crystal	case	method	remark	migration barrier of the Cl interstitial or interstitialcy (along [1-12]) [eV]
Cl diffusion along the coincidence interface between Mo (110) and Ti (0001)	15:14 surface cells in registry, relative rotation 0.4°, titanium strained by 1.4% and -0.6%	DFT (r2SCAN)	this method missed its lab check; an idealized interface; metastable, as the host can rebuild around the defect; the defect probably lies lower away from the interface; not relaxed in its magnetic state; the interface's composition is only metastable; a lower structure of the clean boundary exists	1.52